First-principles data

When an O atom (bonded to 2 Ga and 1 Zn; 2.91 Å from the defect) at an O vacancy holding two H (charge 0; as two H on metals; the missing O was bonded to 2 Ga and 2 Zn; nearest metals Ga at 1.8 Å, Zn at 2.1 Å, Ga at 2.7 Å, Zn at 2.7 Å and Zn at 3.6 Å) in InGaZnO4 (amorphous, low density, 5.24 g/cm³) is calculated with HSE06 on r2SCAN geometries (remark: such values missed their lab check; a learned potential made the glass; includes a lasting rearrangement of the glass), the quadrupole coupling C_Q of ¹⁷O is 5.66 MHz. When a cobalt substitutional on aluminum (CoAl) in θ-CuAl2 [I4/mcm] is calculated with PBEsol (remark: not checked against measurements), the change in formation energy at a hydrostatic volume change of -1.5% is -89 meV, the change in formation energy at a hydrostatic volume change of +1.5% is 86 meV, the change in formation energy at +2% biaxial strain in the (001) plane is -31 meV, the change in formation energy at -1% strain under uniaxial stress along [100] is -11 meV and the change in formation energy at +1% strain under uniaxial stress along [100] is -2 meV. When the reaction AlBrCl* → AlCl* + Br* on Al/Sc-terminated Al3Sc(111) is calculated with optB88-vdW//rev-vdW-DF2 (remark: the same calculation in rev-vdW-DF2 missed its lab check), the activation barrier from the adsorbed reactant is 0.13 eV. We ran DD-PBE0 on a peroxo defect of charge +2 arising from hole self-trapping in noncrystalline In-Zn oxide (In:Zn molar ratio 1:3) (on atoms within a few Å of an O site at the top of the valence band, originally bonded to Zn at 1.96 Å, Zn at 2.03 Å, In at 2.17 Å, In at 2.18 Å) (remark: a learned potential made the glass; not checked against measurements, and a related check on crystals missed; a single hole may be bound too weakly; one site in one model; a lower form of another sort isn't counted) and found that its effective correlation energy U is -0.80 eV. We ran ωB97M-V//ωB97X-D3(BJ) on the gas-phase dissociative electron attachment e⁻ + BCl2(OiPr) → BCl(OiPr) + Cl⁻ (remark: not checked against measurements) and found that its thermochemical threshold energy at 0 K is 1.65 eV. When a Cl atom (in a molecule with no bond to the surface; bonded to 3 F) of intact adsorbed ClF3 on amorphous SiO2 with 4.1 OH per nm² (coverage 0.69 per nm²) is calculated with HSE06 ΔSCF on r2SCAN+rVV10 geometries (remark: not checked against measurements; one small patch, and a learned potential made the glass; the surface is metastable, as it has a lower form; less sure, as electrons probably drifted into a level that the hole pulls down; a charge-transfer final state, so the main line may lie higher), the core-level Cl 2p3/2 binding-energy shift (relative to Cl bonded to 3 F in gaseous ClF3) is -1.35 eV. We ran PBE0-D3(BJ) on r2SCAN+rVV10 geometries on one Ne atom in ZrO2 in the amorphous state (at one cell's bottleneck, in a ring of 4 Zr and 4 O atoms, centred 1.56 Å from the nearest atom of the undisturbed glass, closest contact Ne to O 2.07 Å) (remark: not checked against measurements; a learned potential made the glass) and found that its barrier to permeation (highest point of the easiest path through the glass, relative to the free gas) is 2.75 eV and its barrier to diffusion (highest point of the easiest path through the glass, relative to the lowest site) is 2.36 eV. When H atom transfer from adsorbed AlH(CH3)2Br to the Al-terminated Al3Ti(110) surface, leaving Al(CH3)2Br* is calculated with harmonic transition-state theory on rev-vdW-DF2 (remark: this method missed its lab check on barriers), the log10 of the forward rate constant in s⁻¹ (200 °C) is 12.3, the log10 of the forward rate constant in s⁻¹ (300 °C) is 12.4 and the log10 of the forward rate constant in s⁻¹ (400 °C) is 12.4. When NF3 on clean NiAl(110) (coverage 1.08 per nm², intact) is calculated with r2SCAN+rVV10 (remark: at best metastable, as a reacted form is lower in r2SCAN+rVV10), the net Bader charge on the adsorbate is -0.04 e and the work function change on adsorption is -0.07 eV. When polar Pca2₁ HfO2 containing Mg on 3.12% of cation sites together with compensating O-site vacancies on 1.56% of O sites (clamped to the polar phase's (111) plane at +2% biaxial strain, in its own lowest orientation, one quasi-random Hf31MgO63 cell) is calculated with HSE06 on r2SCAN+rVV10 geometries (remark: not checked against measurements), the highest filled level relative to the polar Pca21 film's (aligned at the anions) is 0.00 eV and the lowest empty level relative to the polar Pca21 film's (aligned at the anions) is 0.00 eV. We ran rev-vdW-DF2 on SiCl3N(CH3)2* on Co/Si-terminated CoSi2(110) (remark: this method missed its lab check) and found that its adsorption energy (negative if bound) is -0.71 eV and its formation energy (against CH4(g), NH3(g), SiH4(g), HCl(g) and H2(g)) is -1.80 eV. We ran optB88-vdW//rev-vdW-DF2 on HCOOH* → HCO* + OH* on Mo(110) precovered with 7.1 F atoms/nm² (1.12 nm² cell) (remark: the same calculation in rev-vdW-DF2 missed its lab check on clean surfaces' barriers; the barrier may be too high, as the path starts above the reactants' lowest state; the layer rearranges into a higher form than its reference, and a lower one may exist; any barrier to entering the layer is left out) and found that its energy of the transition state relative to the gas-phase reactant is -0.89 eV. We ran transition-state theory on optB88-vdW//r2SCAN+rVV10 on the reaction [C4H10O3P]* + Ru(tmm)(CO)3 → [C4H10O3P]Ru(tmm)(CO)2* + CO (Ru(tmm)(CO)3 = tricarbonyl(trimethylenemethane)ruthenium) at a full inhibitor layer of butylphosphonic acid (bound by BuPO3H2 + OH* → PC4H10O3* + H2O; 5.4 per nm²), less one molecule per cell, on amorphous Al2O3 with 7.2 OH/nm² (1.11 nm² cell, gas at 10 Pa) (remark: not checked against measurements; one patch of a glass that a learned potential made; the reference layer relaxed to a lower form; the slab has a lower form; with estimated vibrations) and found that its Arrhenius activation energy of the reaction from the adsorbed state (250 °C) is 1.53 eV, its log10 of the rate constant of the reaction from the adsorbed state in s⁻¹ (250 °C) is -2.8, its log10 of the reverse rate constant in s⁻¹ (250 °C) is 11.2, its Arrhenius activation energy of desorption of the gaseous product (250 °C) is 0.39 eV, its log10 of the rate constant of desorption of the gaseous product in s⁻¹ (250 °C) is 11.3 and its log10 of the reaction probability per collision (250 °C) is -13.9. We ran PBEsol on HSE06 geometries on an O vacancy (charge 0; 0.4 Å into the orthorhombic Hf0.5Zr0.5O2 from the interface; nearest its centre are Zr at 1.8 Å, Hf at 1.9 Å and O at 2.6 Å) in a stack of layer of (100)-oriented o-Hf0.5Zr0.5O2 with an amorphous SiO2 underlayer (remark: atoms' shifts narrowly missed their lab check; one small model of the interface; the alloy is an ordered stand-in) and found that its initial-state Zr 3d binding-energy shift caused by the defect (one atom 1.8 Å from the defect's centre) is -0.24 eV, its initial-state Hf 4f binding-energy shift caused by the defect (one atom 1.9 Å from the defect's centre) is 0.01 eV, its initial-state O 1s binding-energy shift caused by the defect (mean over 2 atoms 2.6 Å from the defect's centre, the lower in value of 2 sorts there) is 0.20 eV, its initial-state O 1s binding-energy shift caused by the defect (one atom 2.6 Å from the defect's centre, the higher in value of 2 sorts there) is 0.27 eV, its initial-state O 1s binding-energy shift caused by the defect (one atom 2.9 Å from the defect's centre) is 0.01 eV and its initial-state O 1s binding-energy shift caused by the defect (one atom 3.0 Å from the defect's centre) is 0.08 eV. When interstitial H near the interface of pseudomorphic Al0.5Ga0.5N on GaN(0001) (5.3 Å into the GaN from interface 1, the Ga face, (0001), of GaN against Al0.5Ga0.5N, bonded to 1 N at charge +1, bonded to 3 Ga at charge -1) is calculated with HSE06 (remark: one site in one model; a metastable level; this method missed its lab check), the vertical level above valence band of GaN (charge 0 to -1) is 3.08 eV, the relaxation energy after the vertical transition (charge 0 to -1) is 1.06 eV, the vertical level above valence band of GaN (charge -1 to 0) is 1.14 eV, the relaxation energy after the vertical transition (charge -1 to 0) is 0.88 eV and the mass-weighted displacement ΔQ between the charge states (0/-1) is 2.2 amu^½ Å. We ran rev-vdW-DF2 on the reaction CH3NH* → CH2NH* + H* on Ni/Si-terminated NiSi(010) (axes b < a < c) (remark: not checked against measurements) and found that its reaction energy (each species adsorbed separately) is -0.31 eV. When the reaction Ru(tmm)(CO)3(g) + SiH3N(CH3)2(g) → RuSi(s) + CH3NCH2(g) + 4/3 CH3CCH(g) + 3 CO(g) + 7/3 H2(g) (tmm: trimethylenemethane) is calculated with RPBE//rev-vdW-DF2 (remark: this method missed its lab check, putting depositions too far uphill), the electronic reaction energy is 3.95 eV, the reaction free energy with each gas at 1 bar (200 °C) is -0.44 eV, the reaction free energy with each gas at 1 bar (300 °C) is -1.24 eV and the reaction free energy with each gas at 1 bar (400 °C) is -2.04 eV. We ran rev-vdW-DF2 on the reaction Ru(CH2CHCH2)2(cod)* → Ru(CH2CHCH2)(cod)* + CH2CHCH2* on Ru(0001) (cod: 1,5-cyclooctadiene) (remark: this method missed its lab check; it probably has a faster way to split; only an estimate, as no saddle converged) and found that its activation barrier from the adsorbed reactant is 0.43 eV and its energy of the transition state relative to the gas-phase reactant is -1.04 eV. When the nearest metal to an H on metal at an O vacancy holding one H (charge +1) in amorphous multicomponent oxide with In, Ga and Zn cations in a mole ratio of 1:1:2 is calculated with HSE06 on r2SCAN geometries (remark: such values missed their lab check; a learned potential made the glass; some sites include a lasting rearrangement of the glass), the size of the quadrupole coupling C_Q of ⁷¹Ga (highest of 5 sites where that is Ga) is 18.7 MHz and the scatter (1σ) of the size of the quadrupole coupling C_Q of ⁷¹Ga (over 5 sites where that is Ga) is 2.4 MHz. When the O atom (of those within 4 Å) whose 1s level changes most at interstitial H (charge -1) in amorphous In-Ga-Zn oxide (In:Ga:Zn = 5:1:6) is calculated with r2SCAN ΔSCF (remark: not checked against measurements; a learned potential made the glass; without the cell's charged background, about 0.2 eV higher per unit of positive charge; some sites include a lasting rearrangement of the glass; most sites probably have a lower form), the core-level O 1s binding-energy shift (relative to its element's mean in the defect-free film, mean over 16 sites) is -0.13 eV, the core-level O 1s binding-energy shift (relative to its element's mean in the defect-free film, lowest of 16 sites) is -0.78 eV, the core-level O 1s binding-energy shift (relative to its element's mean in the defect-free film, highest of 16 sites) is 0.65 eV, the core-level O 1s binding-energy shift (relative to its element's mean in the defect-free film, mean over the 3 sites where it's bonded to 2 In and 2 Zn) is -0.28 eV and the core-level O 1s binding-energy shift (relative to its element's mean in the defect-free film, mean over the 3 sites where it's bonded to 1 In and 3 Zn) is -0.20 eV. When the reaction SiHCl3* → SiCl3* + H* on Mo/Si-terminated tetragonal MoSi2(110) is calculated with optB88-vdW//rev-vdW-DF2 (remark: the same calculation in rev-vdW-DF2 missed its lab check; the saddle is mainly another motion than the bond's breaking), the activation barrier from the adsorbed reactant is 0.16 eV and the energy of the transition state relative to the gas-phase reactant is -1.61 eV. We ran HSE06 on r2SCAN+rVV10 geometries on yttrium-doped wurtzite Ga0.75Sc0.25N (2.08% of cation sites) (stress-free, one quasi-random Ga35Sc12YN48 cell, uniform polarization reversal through the layered hexagonal structure) (remark: not checked against measurements) and found that its switching barrier is 265.8 meV per formula unit. We ran HSE06 on an O vacancy near the interface of amorphous HfO2 on amorphous Al2O3 (0.5 Å into the amorphous Al2O3 from interface 2, at a site bonded to 2 Al + 1 Hf) (remark: one site in one model; a nearby site is lower; a lower state of another sort isn't counted; not converged with the cell's size; a lower structure may be missing; this method missed its lab check; includes rebonding) and found that its mass-weighted displacement ΔQ between the charge states (+2/0) is 12.3 amu^½ Å. When a Zn atom (bonded to 4 O; 3.80 Å from the defect) at interstitial H (charge -1; as H on metal; nearest metals Zn at 1.7 Å, Zn at 1.8 Å, In at 2.1 Å, Zn at 3.1 Å and Zn at 3.7 Å) in amorphous In-Zn-O with In:Zn = 1:2 is calculated with LAK on r2SCAN geometries (remark: such values missed their lab check; a learned potential made the glass; usually not the lowest form at this charge; the sign means little, as η is near 1), the quadrupole coupling C_Q of ⁶⁷Zn is 17.3 MHz. When cubic NiP2 is calculated with rev-vdW-DF2 (remark: not checked against measurements), the harmonic enthalpy of formation at 298 K (from solid Ni and black phosphorus) is -0.425 eV/atom. When the gas-phase reaction Mg(acac)2(NHMe2) → Mg(acac)2 + HNMe2 (acac: acetylacetonato) is calculated with PBE0-D3(BJ) (remark: not checked against measurements), the bond dissociation enthalpy at 298 K is 64.2 kJ/mol and the reaction entropy at 298 K and 1 bar is 149 J/(mol K). When an O atom (bonded to 3 In and 1 Zn; 3.48 Å from the defect) at an O vacancy holding one H (charge +1; as H on metal; the missing O was bonded to 3 In; nearest metals In at 2.1 Å, In at 2.1 Å, In at 2.6 Å, In at 3.3 Å and Zn at 3.5 Å) in amorphous multicomponent oxide with In, Ga and Zn cations in a mole ratio of 2:1:2 is calculated with r²SCAN (remark: such values missed their lab check; a learned potential made the glass), the quadrupole coupling C_Q of ¹⁷O is -2.93 MHz and the field-gradient asymmetry η is 0.40. We ran r²SCAN on Cu on Ru's site at the antiphase boundary on (112) in RuAl [Pm-3m] (with a shift of 1/2[11-1], after sliding sideways from the ideal structure) and found that its Bader charge of Cu (on the site nearest the fault plane) is -0.63 e, its distance from Cu to its nearest atom (on the site nearest the fault plane) is 2.532 Å, its Bader charge of Cu (far from the fault) is -0.72 e, its distance from Cu to its nearest atom (far from the fault) is 2.629 Å and its relaxation volume (far from the fault) is -0.7 Å³. We ran scalar-relativistic CCSD(T) on an isolated pair of neutral B and Rb atoms (lowest electronic state found, spin-unrestricted) (remark: unlike r2SCAN's) and found that its net number of unpaired spins (0.125 Å apart) is 2, its net number of unpaired spins (0.15 Å apart) is 2, its net number of unpaired spins (0.2 Å apart) is 0.00 and its net number of unpaired spins (0.25 Å apart) is 0.00. We ran RPBE on the Al vacancy on Al/Cu-terminated D513 Cu2Al3(10-10) (ideal cut, lowest-energy termination) (remark: not checked against measurements; its lowest form is Cu vacancy plus Cu on Al's site; a lower form of the defect may exist; this ideal face wouldn't be stable in equilibrium) and found that its effective formation energy (against the bulk, stoichiometric crystal at 300 °C) is 0.31 eV. We ran unimolecular rate theory on r2SCAN-D4//PBE0-D3(BJ) on gaseous SiBr2I2 (10 Pa in 100 Pa of N2) (remark: the same calculation in ωB97M-V missed its lab check on main-group rates) and found that its log10 of an upper bound on the total one-step unimolecular decomposition rate in s⁻¹ (100 °C) is -20.3, its log10 of an upper bound on the total one-step unimolecular decomposition rate in s⁻¹ (200 °C) is -13.1, its log10 of an upper bound on the total one-step unimolecular decomposition rate in s⁻¹ (300 °C) is -8.5, its log10 of an upper bound on the total one-step unimolecular decomposition rate in s⁻¹ (400 °C) is -5.4 and its temperature at which an upper bound on the total one-step unimolecular decomposition rate reaches 0.01 s⁻¹ is 565 °C. We ran HSE06-D3(BJ)//r2SCAN+rVV10 with a ωB97M-V cluster correction on the reaction Si2H6(g) → SiH3* + SiH3* (dissociative adsorption; SiH3 goes to the Si atom and SiH3 to the Sn atom) at the two atoms of one dimer (bare Si and bare Sn) on otherwise H-covered Si(001) with a (2×1) reconstruction (2.36 nm² cell) (remark: not checked against measurements; one fragment hasn't reached its own site; other bonds change too) and found that its reaction energy (from the separated reactants to the product) is -0.67 eV.